Simulation summary

Crystal & Case & Theory & Remark & Result \\
\hline
amorphous indium zinc oxide with an atomic In:Zn ratio of 1:3 & O atom (bonded to 1 In and 3 Zn; 2.78 Å from the defect) at interstitial H (charge +1; as a hydroxyl; nearest metals Zn at 2.4 Å, Zn at 2.5 Å, In at 2.6 Å, In at 2.9 Å and Zn at 2.9 Å) & HSE06 on r2SCAN geometries & such values missed their lab check; a learned potential made the glass; includes a lasting rearrangement of the glass & quadrupole coupling C_Q of ¹⁷O 2.51 MHz \\
amorphous In-Zn oxide (In:Zn = 1:5) & O atom (bonded to 1 In and 3 Zn; 3.58 Å from the defect) at interstitial H (charge +1; as a hydroxyl; nearest metals Zn at 2.2 Å, Zn at 2.3 Å, Zn at 2.4 Å, Zn at 2.5 Å and Zn at 2.6 Å) & DFT (r2SCAN) & such values missed their lab check; a learned potential made the glass & quadrupole coupling C_Q of ¹⁷O -2.90 MHz; field-gradient asymmetry η 0.37 \\
amorphous In-Ga-Zn oxide (In:Ga:Zn = 3:2:1) & O atom (bonded to 3 In and 1 Ga at 1.98 to 2.32 Å), defect-free, quenched sample 7 & r2SCAN with semicore states & such values missed their lab check; a learned potential made the glass; the sign means little, as η is near 1 & quadrupole coupling C_Q of ¹⁷O -2.49 MHz \\
In-Ga-Zn oxide (amorphous, 1:3:6 metal atomic ratio) & O atom (bonded to 1 In, 1 Ga and 2 Zn; 2.89 Å from the defect) at an O vacancy with one H 2.3 Å away (charge -1; as H on metal; the missing O was bonded to 1 Ga and 3 Zn; the metals nearest to the vacant site are Ga at 1.5 Å, Zn at 1.7 Å, Zn at 1.7 Å, Zn at 2.6 Å and In at 3.4 Å) & DFT (r2SCAN) & such values missed their lab check; a learned potential made the glass; metals trap two of the electrons, and in HSE06 such forms are almost never as stable as charge +1 & quadrupole coupling C_Q of ¹⁷O 2.45 MHz; field-gradient asymmetry η 0.88 \\
amorphous In-Ga-Zn oxide (In:Ga:Zn = 1:4:1) & O atom (bonded to 2 Ga and 1 Zn; 3.02 Å from the defect) at an O vacancy holding one H (charge +1; as H on metal; the missing O was bonded to 1 In and 2 Ga; nearest metals Ga at 2.1 Å, In at 2.5 Å, Ga at 2.6 Å, Ga at 3.2 Å and Ga at 3.4 Å) & HSE06 on r2SCAN geometries & such values missed their lab check; a learned potential made the glass & quadrupole coupling C_Q of ¹⁷O 4.84 MHz \\
amorphous indium gallium oxide with an atomic In:Ga ratio of 1:5 & O atom (bonded to 2 Ga at 1.79 to 1.82 Å), defect-free, melt-quenched sample 5 & r2SCAN with semicore states & such values missed their lab check; a learned potential made the glass; the sign means little, as η is near 1 & quadrupole coupling C_Q of ¹⁷O 4.79 MHz \\
amorphous gallium zinc oxide with an atomic Ga:Zn ratio of 1:2 & O atom (bonded to 4 Zn; 3.64 Å from the defect) at an O vacancy holding one H (charge +1; as H on metal; the missing O was bonded to 1 Ga and 3 Zn; nearest metals Ga at 1.7 Å, Zn at 2.2 Å, Zn at 2.3 Å, Zn at 2.6 Å and Zn at 3.4 Å) & LAK on r2SCAN geometries & such values missed their lab check; a learned potential made the glass & quadrupole coupling C_Q of ¹⁷O 2.32 MHz \\
amorphous In-Ga oxide (In:Ga = 1:2) & O atom (bonded to 2 In and 1 Ga; 2.95 Å from the defect) at an O vacancy (charge 0; the missing O was bonded to 1 In and 2 Ga; nearest metals Ga at 1.5 Å, In at 1.5 Å, Ga at 2.5 Å, Ga at 3.3 Å and In at 3.4 Å) & LAK on r2SCAN geometries & such values missed their lab check; a learned potential made the glass & quadrupole coupling C_Q of ¹⁷O 5.02 MHz \\
In-Ga-Zn oxide (amorphous, 1:1:4 metal atomic ratio) & O atom (bonded to 1 Ga and 3 Zn; 2.94 Å from the defect) at an O vacancy with one H 2.1 Å away (charge -1; as H on metal; the missing O was bonded to 1 Ga and 2 Zn; the metals nearest to the vacant site are Ga at 1.5 Å, Zn at 1.6 Å, Zn at 1.9 Å, Ga at 3.3 Å and Zn at 3.4 Å) & DFT (r2SCAN) & such values missed their lab check; a learned potential made the glass; it may ionize in a larger cell; metals trap two of the electrons, and in HSE06 such forms are almost never as stable as charge +1 & quadrupole coupling C_Q of ¹⁷O 2.65 MHz; field-gradient asymmetry η 0.85 \\
amorphous indium gallium oxide with an atomic In:Ga ratio of 1:1 & O atom (bonded to 3 In and 1 Ga; 3.32 Å from the defect) at an O vacancy holding one H (charge -1; as H on metal; the missing O was bonded to 1 In and 2 Ga; nearest metals Ga at 1.7 Å, In at 2.0 Å, Ga at 3.0 Å, Ga at 3.5 Å and Ga at 3.5 Å) & DFT (r2SCAN) & such values missed their lab check; a learned potential made the glass; it may ionize in a larger cell; metals trap two of the electrons, and in HSE06 such forms are almost never as stable as charge +1; includes a lasting rearrangement of the glass & quadrupole coupling C_Q of ¹⁷O 2.83 MHz; field-gradient asymmetry η 0.29 \\
amorphous Ga-Zn oxide (Ga:Zn = 5:1) & O atom (bonded to 2 Ga and 1 Zn at 1.84 to 1.97 Å), defect-free, quenched sample 3 & LAK on r2SCAN geometries & such values missed their lab check; a learned potential made the glass & quadrupole coupling C_Q of ¹⁷O 5.28 MHz \\
In-Ga-Zn oxide (amorphous, 2:3:1 metal atomic ratio) & O atom (bonded to 2 In and 1 Zn at 1.90 to 2.23 Å), defect-free, melt-quenched sample 5 & LAK on r2SCAN geometries & such values missed their lab check; a learned potential made the glass; the sign means little, as η is near 1 & quadrupole coupling C_Q of ¹⁷O -0.80 MHz \\
amorphous In-Zn oxide (In:Zn = 1:2) & O atom (bonded to 3 In and 1 Zn; to 2 In and 2 Zn without the defect; 3.05 Å from the defect) at an O vacancy holding one H (charge -1; as H on metal; the missing O was bonded to 4 Zn; nearest metals Zn at 1.6 Å, Zn at 1.6 Å, Zn at 1.8 Å, Zn at 2.1 Å and Zn at 3.3 Å) & LAK on r2SCAN geometries & such values missed their lab check; a learned potential made the glass; it may ionize in a larger cell; metals trap two of the electrons, and in HSE06 such forms are almost never as stable as charge +1; the sign means little, as η is near 1 & quadrupole coupling C_Q of ¹⁷O -1.05 MHz \\
amorphous InGaZnO$_4$ quenched at 270 K/ps & O atom (bonded to 1 In and 2 Ga; 3.25 Å from the defect) at an O vacancy with one H 2.3 Å away (charge -1; as H on metal; the missing O was bonded to 2 In and 2 Zn; the metals nearest to the vacant site are Zn at 1.6 Å, In at 1.8 Å, Zn at 1.9 Å, In at 2.3 Å and Ga at 3.4 Å) & DFT (r2SCAN) & such values missed their lab check; a learned potential made the glass; it may ionize in a larger cell; metals trap two of the electrons, and in HSE06 such forms are almost never as stable as charge +1 & quadrupole coupling C_Q of ¹⁷O 4.58 MHz; field-gradient asymmetry η 0.31 \\
In-Ga-Zn oxide (amorphous, 4:1:1 metal atomic ratio) & O atom (bonded to 2 In and 1 Ga; 2.73 Å from the defect) at an O vacancy with one H 3.5 Å away (charge -1; as H on metal; the missing O was bonded to 2 In and 1 Ga; the metals nearest to the vacant site are In at 1.7 Å, In at 1.8 Å, In at 2.1 Å, In at 3.0 Å and In at 3.6 Å) & DFT (r2SCAN) & such values missed their lab check; a learned potential made the glass; it may ionize in a larger cell; metals trap two of the electrons, and in HSE06 such forms are almost never as stable as charge +1 & quadrupole coupling C_Q of ¹⁷O -3.58 MHz; field-gradient asymmetry η 0.87 \\
amorphous gallium zinc oxide with an atomic Ga:Zn ratio of 2:1 & O atom (bonded to 2 Ga and 1 Zn; 3.83 Å from the defect) at interstitial H (charge -1; as H on metal; nearest metals Ga at 1.6 Å, Zn at 1.8 Å, Ga at 2.9 Å, Ga at 3.2 Å and Zn at 3.2 Å) & DFT (r2SCAN) & such values missed their lab check; a learned potential made the glass; usually not the lowest form at this charge & quadrupole coupling C_Q of ¹⁷O -4.83 MHz; field-gradient asymmetry η 0.53 \\
amorphous In-Zn oxide (In:Zn = 5:1) & O atom (bonded to 3 In; 3.09 Å from the defect) at an O vacancy (charge +2; the missing O was bonded to 3 In; nearest metals In at 2.3 Å, In at 2.4 Å, In at 2.4 Å, In at 3.2 Å and In at 3.5 Å) & HSE06 on r2SCAN geometries & such values missed their lab check; a learned potential made the glass & quadrupole coupling C_Q of ¹⁷O 5.12 MHz \\
amorphous indium zinc oxide with an atomic In:Zn ratio of 1:1 & O atom (bonded to 4 Zn; 2.86 Å from the defect) at interstitial H (charge -1; as H on metal; nearest metals Zn at 1.6 Å, In at 2.0 Å, Zn at 2.4 Å, Zn at 2.7 Å and Zn at 3.1 Å) & DFT (r2SCAN) & such values missed their lab check; a learned potential made the glass; usually not the lowest form at this charge; includes a lasting rearrangement of the glass & quadrupole coupling C_Q of ¹⁷O 2.35 MHz; field-gradient asymmetry η 0.75 \\
amorphous indium gallium oxide with an atomic In:Ga ratio of 2:1 & O atom (bonded to 1 In and 2 Ga; 2.50 Å from the defect) at interstitial H (charge -1; as H on metal; nearest metals Ga at 1.7 Å, In at 2.2 Å, In at 2.8 Å, Ga at 2.9 Å and Ga at 3.1 Å) & LAK on r2SCAN geometries & such values missed their lab check; a learned potential made the glass; the structure isn't a minimum in HSE06; usually not the lowest form at this charge & quadrupole coupling C_Q of ¹⁷O 3.87 MHz \\
amorphous gallium zinc oxide with an atomic Ga:Zn ratio of 1:1 & O atom (bonded to 1 Ga and 3 Zn; 3.48 Å from the defect) at an O vacancy (charge +2; the missing O was bonded to 2 Ga and 1 Zn; nearest metals Zn at 2.1 Å, Ga at 2.1 Å, Ga at 2.5 Å, Ga at 3.1 Å and Ga at 3.7 Å) & DFT (r2SCAN) & such values missed their lab check; a learned potential made the glass; includes a lasting rearrangement of the glass & quadrupole coupling C_Q of ¹⁷O -3.10 MHz; field-gradient asymmetry η 0.75 \\
a-In$_2$O$_3$ & O atom (bonded to 4 In; 3.07 Å from the defect) at an O vacancy (charge 0; the missing O was bonded to 4 In; nearest metals In at 2.0 Å, In at 2.2 Å, In at 2.5 Å, In at 2.5 Å and In at 3.4 Å) & LAK on r2SCAN geometries & such values missed their lab check; a learned potential made the glass; it may ionize in a larger cell & quadrupole coupling C_Q of ¹⁷O 1.22 MHz \\
In-Ga-Zn oxide (amorphous, 2:1:3 metal atomic ratio) & O atom (bonded to 1 In, 1 Ga and 1 Zn; 3.99 Å from the defect) at two interstitial H from a split H2 (charge 0; as one H on metal and a hydroxyl; the metals nearest to either H are Zn at 1.7 Å, Zn at 1.8 Å, Zn at 2.2 Å, In at 2.6 Å and In at 2.8 Å) & HSE06 on r2SCAN geometries & such values missed their lab check; a learned potential made the glass & quadrupole coupling C_Q of ¹⁷O 4.98 MHz \\
amorphous In-Ga-Zn oxide (In:Ga:Zn = 1:3:2) & O atom (bonded to 1 In, 2 Ga and 1 Zn; to 2 Ga and 1 Zn without the defect; 3.31 Å from the defect) at an O vacancy (charge 0; the missing O was bonded to 2 Ga and 1 Zn; nearest metals Ga at 1.7 Å, Ga at 1.7 Å, Zn at 2.8 Å, Ga at 3.2 Å and Ga at 3.3 Å) & HSE06 on r2SCAN geometries & such values missed their lab check; a learned potential made the glass & quadrupole coupling C_Q of ¹⁷O -3.22 MHz \\
a-Ga$_2$O$_3$ & O atom (bonded to 3 Ga; 3.27 Å from the defect) at an O vacancy holding one H (charge -1; as H on metal; the missing O was bonded to 3 Ga; nearest metals Ga at 1.5 Å, Ga at 1.7 Å, Ga at 2.0 Å, Ga at 3.1 Å and Ga at 3.3 Å) & LAK on r2SCAN geometries & such values missed their lab check; a learned potential made the glass; metals trap two of the electrons & quadrupole coupling C_Q of ¹⁷O 6.12 MHz \\
In-Ga-Zn oxide (amorphous, 5:1:3 metal atomic ratio) & O atom (bonded to 3 In and 1 Zn; 3.20 Å from the defect) at interstitial H (charge -1; as H on metal; nearest metals In at 2.0 Å, In at 2.0 Å, Zn at 2.6 Å, Zn at 3.0 Å and Ga at 3.2 Å) & LAK on r2SCAN geometries & such values missed their lab check; a learned potential made the glass; usually not the lowest form at this charge & quadrupole coupling C_Q of ¹⁷O -1.41 MHz \\
amorphous indium zinc oxide with an atomic In:Zn ratio of 2:1 & O atom (bonded to 3 In and 1 Zn; 3.55 Å from the defect) at interstitial H (charge -1; as H on metal; nearest metals Zn at 1.6 Å, Zn at 2.4 Å, In at 2.7 Å, In at 3.3 Å and In at 3.4 Å) & DFT (r2SCAN) & such values missed their lab check; a learned potential made the glass; usually not the lowest form at this charge; the sign means little, as η is near 1 & quadrupole coupling C_Q of ¹⁷O -1.48 MHz; field-gradient asymmetry η 0.94 \\
In-Ga-Zn oxide (amorphous, 2:1:2 metal atomic ratio) & O atom (bonded to 1 In, 1 Ga and 2 Zn; 3.75 Å from the defect) at an O vacancy (charge 0; the missing O was bonded to 2 In and 1 Zn; nearest metals In at 1.7 Å, In at 1.9 Å, Zn at 2.0 Å, Zn at 2.9 Å and Ga at 3.6 Å) & DFT (r2SCAN) & such values missed their lab check; a learned potential made the glass & quadrupole coupling C_Q of ¹⁷O -1.31 MHz; field-gradient asymmetry η 0.49 \\
amorphous indium gallium oxide with an atomic In:Ga ratio of 3:1 & O atom (bonded to 2 In and 1 Ga; 3.80 Å from the defect) at interstitial H (charge -1; as a hydroxyl; nearest metals Ga at 2.4 Å, In at 2.4 Å, In at 2.5 Å, In at 2.7 Å and In at 3.5 Å) & DFT (r2SCAN) & such values missed their lab check; a learned potential made the glass; metals trap two of the electrons, and in HSE06 such forms are almost never as stable as charge +1; includes a lasting rearrangement of the glass & quadrupole coupling C_Q of ¹⁷O 5.22 MHz; field-gradient asymmetry η 0.88 \\
In-Ga-Zn oxide (amorphous, 1:1:2 metal atomic ratio) & O atom (bonded to 2 In and 2 Zn; 3.63 Å from the defect) at an O vacancy holding one H (charge +1; as H on metal; the missing O was bonded to 1 Ga and 2 Zn; nearest metals Ga at 1.9 Å, Zn at 1.9 Å, Zn at 2.5 Å, Ga at 3.3 Å and Zn at 3.4 Å) & HSE06 on r2SCAN geometries & such values missed their lab check; a learned potential made the glass & quadrupole coupling C_Q of ¹⁷O 3.61 MHz \\
amorphous Ga-Zn oxide (Ga:Zn = 1:5) & O atom (bonded to 1 Ga and 3 Zn; 3.87 Å from the defect) at an O vacancy holding one H (charge +1; as H on metal; the missing O was bonded to 4 Zn; nearest metals Zn at 1.9 Å, Zn at 2.0 Å, Zn at 2.0 Å, Zn at 2.4 Å and Zn at 3.1 Å) & HSE06 on r2SCAN geometries & such values missed their lab check; a learned potential made the glass & quadrupole coupling C_Q of ¹⁷O -2.89 MHz \\
In-Ga-Zn oxide (amorphous, 3:1:1 metal atomic ratio) & O atom (bonded to 1 In and 2 Zn; 3.04 Å from the defect) at interstitial H (charge +1; as a hydroxyl; nearest metals In at 2.6 Å, In at 2.6 Å, In at 2.6 Å, Ga at 2.7 Å and In at 2.8 Å) & HSE06 on r2SCAN geometries & such values missed their lab check; a learned potential made the glass; includes a lasting rearrangement of the glass & quadrupole coupling C_Q of ¹⁷O 5.67 MHz \\
amorphous In-Ga-Zn oxide (In:Ga:Zn = 4:2:3) & O atom (bonded to 2 In, 1 Ga and 1 Zn; 2.67 Å from the defect) at an O vacancy holding two H (charge 0; as two H on metals; the missing O was bonded to 1 In, 1 Ga and 2 Zn; nearest metals Ga at 1.6 Å, Zn at 1.9 Å, In at 2.5 Å, Zn at 2.7 Å and Zn at 3.4 Å) & HSE06 on r2SCAN geometries & such values missed their lab check; a learned potential made the glass & quadrupole coupling C_Q of ¹⁷O -2.42 MHz \\